First-principles data

When an As dangling bond (backed by one Al, one Ga and one In) with added OH near the interface of Al2O3 on As-terminated In0.5Ga0.5As(001) (within In0.5Ga0.5As at 0.8 Å from interface 2, formed by Al2O3 and the lower In0.5Ga0.5As(001) surface terminated by arsenic) is calculated with HISS (remark: one site in one model; shallow levels aren't counted; a lower structure may be missing; the passivant also bonds to other atoms; the passivant doesn't stay bonded at the defect; the defect moves or rebonds away from this site; a nearby site is lower; a lower state of another sort isn't counted), the charge state with minimum formation energy at the In0.5Ga0.5As VBM is 0.00 e and the stable charge state for the Fermi level at the In0.5Ga0.5As conduction band minimum is -2 e.